Computed values

1. Na2AgCu3Cl6 in P31m, No. 157: GGA-PBEsol energy of mixing from AgCuCl2 and NaCuCl2 in the P3m1 structure -6.002 meV/atom